First-principles data

crystal, system, theory, remark, result
amorphous InGaZnO4 with a low mass density of 5.53 g cm⁻³, "O atom (bonded to 1 In, 1 Ga and 1 Zn; 2.92 Å from the defect) at an O vacancy (charge +2; the missing O was bonded to 2 In, 1 Ga and 1 Zn; nearest metals Zn at 2.2 Å, In at 2.5 Å, In at 2.6 Å, Ga at 3.0 Å and Ga at 3.3 Å)", LAK on r2SCAN geometries, such values missed their lab check; a learned potential made the glass; includes a lasting rearrangement of the glass, quadrupole coupling C_Q of ¹⁷O 5.11 MHz
amorphous In-Ga-Zn oxide (In:Ga:Zn = 4:2:3), "O atom (bonded to 3 In and 1 Zn at 2.10 to 2.25 Å), defect-free, quenched sample 3", r2SCAN, such values missed their lab check; a learned potential made the glass, quadrupole coupling C_Q of ¹⁷O 2.71 MHz; field-gradient asymmetry η 0.52
amorphous 1:3:2 indium-gallium-zinc oxide, "O atom (bonded to 2 Ga and 1 Zn; 3.65 Å from the defect) (the higher in coupling of 2 such) at interstitial H (charge -1; as H on metal; nearest metals Ga at 1.6 Å, Ga at 2.4 Å, Zn at 2.4 Å, Ga at 2.8 Å and Zn at 2.9 Å)", LAK on r2SCAN geometries, such values missed their lab check; a learned potential made the glass; usually not the lowest form at this charge; includes a lasting rearrangement of the glass, quadrupole coupling C_Q of ¹⁷O 5.22 MHz
amorphous In-Ga-Zn oxide (In:Ga:Zn = 4:1:1), "O atom (bonded to 1 In, 1 Ga and 1 Zn; to 2 In and 1 Ga without the defect; 4.00 Å from the defect) at an O vacancy holding one H (charge -1; as H on metal; the missing O was bonded to 2 In, 1 Ga and 1 Zn; nearest metals Zn at 1.8 Å, In at 1.8 Å, Zn at 2.5 Å, In at 2.7 Å and In at 3.5 Å)", LAK on r2SCAN geometries, "such values missed their lab check; a learned potential made the glass; it may ionize in a larger cell; metals trap two of the electrons, and in HSE06 such forms are almost never as stable as charge +1", quadrupole coupling C_Q of ¹⁷O 4.61 MHz
amorphous 2:1:1 indium-gallium-zinc oxide, "O atom (of a hydroxyl; neighbours Zn at 1.94 Å (which has 4 O), Zn at 2.10 Å (5 O), In at 2.21 Å (5 O); H at 1.060 Å; 1.06 Å from the defect) at interstitial H (charge -1; as a hydroxyl; nearest metals Zn at 2.1 Å, Zn at 2.3 Å, Ga at 2.3 Å, In at 2.7 Å and In at 3.0 Å)", r2SCAN, "such values missed their lab check; a learned potential made the glass; it may ionize in a larger cell; metals trap two of the electrons, and in HSE06 such forms are almost never as stable as charge +1", quadrupole coupling C_Q of ¹⁷O 2.08 MHz; field-gradient asymmetry η 0.53
a-InGaO (In:Ga = 3:1), "O atom (bonded to 4 In at 2.09 to 2.46 Å), defect-free quenched configuration #2", LAK on r2SCAN geometries, such values missed their lab check; a learned potential made the glass, quadrupole coupling C_Q of ¹⁷O 1.34 MHz
amorphous In-Ga-Zn oxide (In:Ga:Zn = 3:1:2), "O atom (bonded to 2 In and 2 Zn; 3.54 Å from the defect) at an O vacancy holding one H (charge +1; as H on metal; the missing O was bonded to 3 In; nearest metals In at 2.0 Å, In at 2.3 Å, In at 2.5 Å, Zn at 3.6 Å and In at 3.7 Å)", LAK on r2SCAN geometries, such values missed their lab check; a learned potential made the glass, quadrupole coupling C_Q of ¹⁷O 3.25 MHz
amorphous 10:1:1 indium-gallium-zinc oxide, "O atom (bonded to 3 In; 3.83 Å from the defect) at interstitial H (charge +1; as a hydroxyl; nearest metals In at 2.6 Å, In at 2.7 Å, In at 2.7 Å, Ga at 2.9 Å and In at 3.0 Å)", LAK on r2SCAN geometries, such values missed their lab check; a learned potential made the glass, quadrupole coupling C_Q of ¹⁷O 2.02 MHz